{"formula": "wurtzite GaN", "sg": "P6_3mc, #186", "case": "Ti interstitial (Ti_i), charge +3, spin 1/2, about Cs symmetry, nucleus: Ga with 4 N at 1.93 to 2.10 Å, 6.31 Å from the atom with the most spin", "xc": "r²SCAN on HSE06 geometries", "⁶⁹Ga nuclear quadrupole coupling eQV_zz/h [MHz]": 34.2, "Voronoi spin population of the atom [electrons]": 0.001}